DFT results

1. HfTiSi (I4/mmm): r2SCAN meta-GGA heat of formation -0.76 eV/atom
2. PtPbO4 (Cmmm): r2SCAN meta-GGA V/N 12.6 A^3/atom
3. ThCa2Te3S (Amm2): SevenNet-0 (machine-learned potential) V/N 35.3 A^3/atom
4. Pt2TaS5Te (Cm): HSE06+D3(BJ) theoretical band gap Eg 0.00 eV
5. MgGaAlSeS2Te (P1): DFT-LDA (remark: doubtful: it includes the strain energy of another functional's geometry) heat of formation -0.88 eV/atom
6. Lu3CdN (Pm-3m): DFT (PBEsol) V/N 19.8 A^3/atom
7. ScNb2Mn3 (P4/mmm), at 8 GPa: MACE-MPA-0 (machine-learned potential) (remark: without LO-TO splitting) maximum zone-center phonon frequency (no LO-TO splitting) 259 1/cm
8. PdCuSc2 (Fm-3m), keeping the Sc2PtPd lattice: r2SCAN meta-GGA ρ(300 K) 17.4 μΩ·cm
9. Sc3LaN4 (P-43m): r2SCAN meta-GGA theoretical minimum vertical band gap 2.462 eV
10. zinc-blende CdS (F-43m), +2% uniaxial strain along [110], other dimensions held: LDA+SOC theoretical band gap Eg 0.74 eV; vs measured: unstrained CdS (cubic, F-43m): band gap 2.5 eV (298 K)
11. NiMo3Nb4 (Pmmm): r2SCAN meta-GGA heat of formation -0.09 eV/atom
12. Ba2ZrSnO6 (Fm-3m), at 3 GPa: DFT (PBEsol) V/N 14.0 A^3/atom